Formula  Symmetry  System  Method  Remark  Result
In₂GaSe₃  C2/m  point defect Hg(In) (next to 1 In and 3 Se), on 1 of 12 sublattice sites  TM  -  calculated largest energy gap near the Fermi level 0.981 eV; calculated occupied-unoccupied gap 0.000 eV
Pd₃Se(110)  Cmcm  4.5 Å thick layer  GGA-PBEsol  -  surface energy per unit area 1.25 J/m²
Li3YAs2  P-3m1  (11-20) surface, 12.6 Å film  r²SCAN  -  electron affinity χ 2.98 eV
Zr2Pd3NiAl2  P3m1  (11-20) surface, 4.2 Å film  GGA-PBEsol  -  DOS within ~0.2 eV of EF 0.838 states/eV per atom
AcScTeO₆  P312  -  MACE-MPA-0 (machine-learned potential)  -  enthalpy of formation -2.70 eV/atom
V₂WGe₆  C222  -  MACE-MPA-0 (machine-learned potential)  -  enthalpy of formation -0.10 eV/atom
Hf₃VO₈  C2/m  point defect v(O)× (site 1 of 3), supercell of 36 atoms  HSE  -  net magnetic moment of the simulation cell (spin only) 5 Bohr magnetons; maximum site-projected spin moment 1.626 Bohr magnetons
SrAl₂As₂  P6₃/mmc  point defect Srᵢ×, supercell of 40 atoms  LDA  -  calculated occupied-unoccupied gap 0.046 eV
ordered In₀.₅Ga₀.₅Te₀.₂₅Se₀.₅S₀.₂₅  Pm  -  r2SCAN+D3(BJ)  -  In–neighbour distance averaged over the 4 closest atoms 2.666 Å; Ga–neighbour distance averaged over the 4 closest atoms 2.503 Å
Ti₅Ru₈Al₃  P2/m  point defect Ru(Ti)× (next to 1 Al, 8 Ru and 5 Ti), supercell of 32 atoms  HSE  -  DOS within ~0.4 eV of EF 0.357 states/eV per atom
ZrSnPtS6  Cm  neutral Zr vacancy, 36-atom cell  r2SCAN+rVV10  doubtful  calculated largest energy gap near the Fermi level 0.832 eV; calculated occupied-unoccupied gap 0.401 eV
Cu₂C₃S₃  P1̄  point defect Si(C) (site 3 of 3), 16.7% Si doping  vdW-DF3-opt2  -  DOS within ~0.4 eV of EF 0.254 states/eV per atom